DFT results

| Formula | Symmetry | Method | Energy relative to the P-4m2 order [meV/atom] |
|---|---|---|---|
| Ga₄NPAs₂ | I-42m, #121 | SOGGA11 | -6.428 |
| Rb₂CaMgSb₂ | P2₁/m, #11 | DFT-r2SCAN | 6.322 |